Simulation summary

- FeCo3Ga2 (space group P4/mmm), Mn substituting for Fe, 1 in 4: PBEsol+DMFT maximum long-time d-shell magnetic moment in the paramagnetic phase 3.365 μB, maximum short-time (τ = 0) d-shell moment 3.566 μB
- Cr2 N1 Pt1 W1 (space group P4/mmm, No. 123), neutral Pt vacancy (V_Pt), periodic cell with 40 atoms: PBEsol+DMFT maximum long-time d-shell magnetic moment in the paramagnetic phase 2.041 μB, maximum short-time (τ = 0) d-shell moment 2.756 μB
- Co4 Rh1 (space group R-3m, No. 166): PBEsol+DMFT maximum long-time d-shell magnetic moment in the paramagnetic phase 0.755 μB, maximum short-time (τ = 0) d-shell moment 1.625 μB, quasi-particle mass in units of the bare band mass 2.081
- V3Al (space group Pm-3n), Co substituting for Al, 1 in 8: PBEsol+DMFT maximum long-time d-shell magnetic moment in the paramagnetic phase 0.434 μB, maximum short-time (τ = 0) d-shell moment 1.945 μB
- Fe13 Ge3 (space group Pm-3m, No. 221), Mg dopant on a Fe site (Mg_Fe) (site 2 of 4), substituted fraction x = 1/26: PBEsol+DMFT maximum long-time d-shell magnetic moment in the paramagnetic phase 2.381 μB, maximum short-time (τ = 0) d-shell moment 2.630 μB
- Mn3 Ni8 Sc1 (space group P3m1, No. 156): PBEsol+DMFT maximum long-time d-shell magnetic moment in the paramagnetic phase 3.738 μB, maximum short-time (τ = 0) d-shell moment 3.856 μB
- Al4 V2 Y1 (space group I4/mmm, No. 139), (1 0 1) surface, thickness t = 12.3 Å: PBEsol+DMFT maximum long-time d-shell magnetic moment in the paramagnetic phase 1.374 μB, maximum short-time (τ = 0) d-shell moment 2.327 μB, quasi-particle mass in units of the bare band mass 1.755
- Cu1 Fe1 Hf2 (space group Fm-3m, No. 225), (1 1 0) surface, thickness t = 4.5 Å: PBEsol+DMFT maximum long-time d-shell magnetic moment in the paramagnetic phase 0.241 μB, maximum short-time (τ = 0) d-shell moment 1.783 μB, quasi-particle mass in units of the bare band mass 1.099
- Co3 Cu1 Ni4 (space group P4mm, No. 99), Pt dopant on a Ni site (Pt_Ni) (next to 4 Cu and 8 Ni), x_Pt = 25%: PBEsol+DMFT maximum long-time d-shell magnetic moment in the paramagnetic phase 1.249 μB, maximum short-time (τ = 0) d-shell moment 1.742 μB
- rhombohedral perovskite LaCuO3, neutral La on the Cu site (La_Cu), periodic cell with 40 atoms: PBEsol+DMFT maximum long-time d-shell magnetic moment in the paramagnetic phase 0.149 μB, maximum short-time (τ = 0) d-shell moment 0.955 μB
- TiMnIrSn (space group F-43m), neutral Ir-on-Mn antisite, 32-atom cell: PBEsol+DMFT maximum long-time d-shell magnetic moment in the paramagnetic phase 1.474 μB, maximum short-time (τ = 0) d-shell moment 2.272 μB
- Ba1 Co4 P4 Y1 (space group P4/mmm, No. 123), neutral N in an interstitial position (N_i), periodic cell with 40 atoms: PBEsol+DMFT maximum long-time d-shell magnetic moment in the paramagnetic phase 0.302 μB, maximum short-time (τ = 0) d-shell moment 1.391 μB